Calculated properties

At the r2SCAN+rVV10 level, MoCl5 adsorbed on a full inhibitor layer of bis(dimethylamino)dimethylsilane (bound by SiMe2(NMe2)2 → SiC4H12N* + C2H6N*; 1.3 per nm²) on bare C54 TiSi$_{2}$(001) surface (surface cell area 1.57 nm²) (remark: not checked against measurements; includes a rearrangement of the surface; the inhibitors move aside, over an unknown barrier; the slab has a lower form) shows a molecular adsorption energy (negative if bound) of -5.96 eV.

According to r2SCAN+rVV10, bis(cyclopentadienyl)ruthenium adsorbed on Mo(110), with half a layer of O in threefold hollows (2×1) (1.12 nm² cell) (remark: not checked against measurements) has a molecular adsorption energy (negative if bound) of -0.84 eV.

According to optB88-vdW//r2SCAN+rVV10, tricarbonyl(trimethylenemethane)ruthenium adsorbed on a full inhibitor layer of phenol (bound by phenol → C6H5O* + H*; 1.7 per nm²), less one molecule per cell, on a-Si$_{3}$N$_{4}$ with 4.3 NH$_{2}$/nm² and 4.3 NH/nm² (surface cell area 1.16 nm²) (remark: not checked against measurements; one patch of a glass that a learned potential made; the slab has a lower form) has a molecular adsorption energy (negative if bound) of -0.93 eV.

At the optB88-vdW//r2SCAN+rVV10 level, (tert-butylimido)tris(dimethylamido)tantalum adsorbed on a full inhibitor layer of (dimethylamino)trimethylsilane (bound by SiMe3(NMe2) + H* → SiC3H9* + C2H7N; 2.8 per nm²) on amorphous SiO2 with 4.1 OH per nm² (1.45 nm² cell) (remark: not checked against measurements; one patch of a glass that a learned potential made; the slab has a lower form) shows a molecular adsorption energy (negative if bound) of -0.94 eV.

At the optB88-vdW//r2SCAN+rVV10 level, tricarbonyl(1,3-cyclohexadiene)ruthenium adsorbed on a full inhibitor layer of 3-hexyne (bound by hexyne → C6H9* + ½ H2; 2.8 per nm²), less one molecule per cell, on bare TiN(100) (1.78 nm² cell) (remark: not checked against measurements) shows a molecular adsorption energy (negative if bound) of -1.04 eV.

At the r2SCAN+rVV10 level, MoO2Cl2 adsorbed on a full inhibitor layer of butanal (bound by butanal → C4H7O* + ½ H2; 6.1 per nm²), less one molecule per cell, on bare Co(0001) (1.47 nm² cell) (remark: not checked against measurements; it binds more strongly between the inhibitors; the reference layer relaxed to a lower form) shows a molecular adsorption energy (negative if bound) of -0.44 eV.

At the r2SCAN+rVV10 level, (cyclopentadienyl)trimethoxohafnium adsorbed on bare cubic TaN(100), distorted (1.54 nm² cell) (remark: not checked against measurements; a structure isn't fully relaxed; the ideal slab's distortion is peculiar to this cell) shows a molecular adsorption energy (negative if bound) of -4.58 eV.

According to RPBE//r2SCAN+rVV10, tetrakis(dimethylamido)titanium adsorbed on native-oxide model for ruthenium consisting of a disordered RuO$_{2}$ layer on Ru(0001) with 3.8 OH per square nanometre (surface cell area 1.57 nm²) (remark: not checked against measurements; includes a change of the surface's moments; includes a rearrangement of the surface; its electronic state is in doubt; one patch of a glass that a learned potential made) has a molecular adsorption energy (negative if bound) of 0.04 eV.

According to rev-vdW-DF2//r2SCAN+rVV10, tricarbonyl(trimethylenemethane)ruthenium adsorbed on a full inhibitor layer of (3-aminopropyl)triethoxysilane (bound by APTES → SiC9H22NO3* + ½ H2; 1.3 per nm²) on bare (0001) face of ruthenium (surface cell area 1.57 nm²) (remark: not checked against measurements; it binds more strongly between the inhibitors) has a molecular adsorption energy (negative if bound) of -0.48 eV.

According to rev-vdW-DF2//r2SCAN+rVV10, MoF6 adsorbed on bare NiSi(010) surface, indexed in Pnma with b as the shortest axis (surface cell area 1.13 nm²) (remark: not checked against measurements; a lower, reacted state exists; the adsorbed molecule has a nearly broken bond; the slab has a lower form) has a molecular adsorption energy (negative if bound) of -2.55 eV.

At the rev-vdW-DF2//r2SCAN+rVV10 level, W(CO)6 adsorbed on a full inhibitor layer of aniline (bound by aniline → C6H6N* + ½ H2; 2.7 per nm²) on bare (110) face of tungsten (surface cell area 1.48 nm²) (remark: not checked against measurements) shows a molecular adsorption energy (negative if bound) of -0.50 eV.

At the optB88-vdW//r2SCAN+rVV10 level, (cyclopentadienyl)tris(dimethylamido)hafnium adsorbed on a full inhibitor layer of thiophene (bound by thiophene → C4H3S* + ½ H2; 4.7 per nm²) on bare (111) face of copper (surface cell area 1.48 nm²) (remark: not checked against measurements) shows a molecular adsorption energy (negative if bound) of -0.83 eV.

According to r2SCAN+rVV10, tetrakis(dimethylamido)hafnium adsorbed on a full inhibitor layer of (dimethylamino)trimethylsilane (bound by SiMe3(NMe2) → SiC4H12N* + CH3*; 1.1 per nm²) on bare W-terminated (0001) WC (surface cell area 0.88 nm²) (remark: not checked against measurements) has a molecular adsorption energy (negative if bound) of -1.02 eV.

According to HSE06-D3(BJ)//r2SCAN+rVV10, (2,4-dimethylpentadienyl)(ethylcyclopentadienyl)ruthenium adsorbed on amorphous WO3 with 4.1 OH per nm² (a model of tungsten's native oxide) (1.46 nm² cell) (remark: not checked against measurements; one patch of a glass that a learned potential made) has a molecular adsorption energy (negative if bound) of -1.19 eV.

According to r2SCAN+rVV10, tetrakis(dimethylamido)hafnium adsorbed on a full inhibitor layer of aniline (bound by aniline → C6H6N* + H*; 3.6 per nm²) on clean CoSi$_{2}$(111) surface with Si-Co-Si trilayer termination (surface cell area 1.10 nm²) (remark: not checked against measurements) has a molecular adsorption energy (negative if bound) of -0.76 eV.

According to optB88-vdW//r2SCAN+rVV10, Hf(NO3)4 adsorbed on a full inhibitor layer of (dimethylamino)trimethylsilane (bound by SiMe3(NMe2) + H* → SiC3H9* + C2H7N; 2.5 per nm²), less one molecule per cell, on a-HfO$_{2}$ with an OH site density of 6.7 sites/nm² (surface cell area 1.19 nm²) (remark: not checked against measurements; one patch of a glass that a learned potential made) has a molecular adsorption energy (negative if bound) of -2.14 eV.

At the HSE06-D3(BJ)//r2SCAN+rVV10 level, H2 adsorbed on Cu2O(100) with 5.6 bridging OH per nm² (a model of copper's native oxide), carrying the product of O-H* + CoCp2 → O-Co(C5H5)* + CpH (surface cell area 1.43 nm²) (remark: not checked against measurements; a bond of the adsorbed molecule is much longer than in the gas; the precursor's own reaction is doubtful) shows a molecular adsorption energy (negative if bound) of 0.40 eV.

At the optB88-vdW//r2SCAN+rVV10 level, GaCl3 adsorbed on a full inhibitor layer of aniline (bound by aniline + OH* → C6H6N* + H2O; 4.5 per nm²), less one molecule per cell, on a-Al$_{2}$O$_{3}$ with an OH site density of 7.2 sites/nm² (surface cell area 1.11 nm²) (remark: not checked against measurements; it binds more strongly between the inhibitors; one patch of a glass that a learned potential made; the slab has a lower form) shows a molecular adsorption energy (negative if bound) of -1.26 eV.

According to r2SCAN+rVV10, tricarbonyl(trimethylenemethane)ruthenium adsorbed on a full inhibitor layer of butanethiol (bound by BuSH → C4H9S* + H*; 2.5 per nm²), less one molecule per cell, on TiC(100) (clean surface) (surface cell area 1.21 nm²) (remark: not checked against measurements) has a molecular adsorption energy (negative if bound) of -1.62 eV.

At the rev-vdW-DF2//r2SCAN+rVV10 level, MoCl5 adsorbed on hydroxylated hexagonal La$_{2}$O$_{3}$(0001) (10.0 OH/nm²) (surface cell area 1.20 nm²) (remark: not checked against measurements; includes a rearrangement of the surface; the slab has a lower form; the surface has many forms, and lower ones may exist) shows a molecular adsorption energy (negative if bound) of -3.99 eV.

At the rev-vdW-DF2//r2SCAN+rVV10 level, H2 adsorbed on AlN(0001), with NH2 on three in four of the top Al atoms and NH3 on the rest, carrying the product of Ru(dmbd)(CO)3 → Ru(dmbd)(CO)2* + CO (surface cell area 1.00 nm²) (remark: not checked against measurements; the polar slab has an unscreened field; the precursor's own reaction is doubtful) shows a molecular adsorption energy (negative if bound) of -0.08 eV.

At the rev-vdW-DF2//r2SCAN+rVV10 level, PH3 adsorbed on Cl-covered Si$_{0.5}$Ge$_{0.5}$(100)-(2×1) in which both atoms of every dimer carry one Cl each (surface cell area 1.22 nm²) (remark: not checked against measurements; one random arrangement of the alloy) shows a molecular adsorption energy (negative if bound) of -0.14 eV.

At the optB88-vdW//r2SCAN+rVV10 level, bis(acetylacetonato)dicarbonylruthenium adsorbed on H-terminated Si(100)-(2×1), one H per surface dimer atom (surface cell area 2.36 nm²) (remark: not checked against measurements) shows a molecular adsorption energy (negative if bound) of -0.78 eV.

According to rev-vdW-DF2//r2SCAN+rVV10, tricarbonyl(trimethylenemethane)ruthenium adsorbed on a full inhibitor layer of (dimethylamino)trimethylsilane (bound by SiMe3(NMe2) → SiC5H14N* + ½ H2; 1.9 per nm²), less one molecule per cell, on bare Ir(111) (1.59 nm² cell) (remark: not checked against measurements) has a molecular adsorption energy (negative if bound) of -0.90 eV.

At the rev-vdW-DF2//r2SCAN+rVV10 level, H2 adsorbed on amorphous TiO$_{2}$ with 4.1 OH/nm² after ruthenocene reacts as O-H* + RuCp2 → O-Ru(C$_{5}$H$_{5}$)* + CpH (surface cell area 1.46 nm²) (remark: not checked against measurements; includes a rearrangement of the surface; one patch of a glass that a learned potential made) shows a molecular adsorption energy (negative if bound) of -0.32 eV.

According to HSE06-D3(BJ)//r2SCAN+rVV10, tetrakis(ethylmethylamido)hafnium adsorbed on a-InGaZnO$_{4}$ with an OH site density of 6.9 sites/nm² (surface cell area 2.33 nm²) (remark: not checked against measurements; includes a rearrangement of the surface; one patch of a glass that a learned potential made; the adsorbed molecule has a nearly broken bond; the slab has a lower form) has a molecular adsorption energy (negative if bound) of -2.55 eV.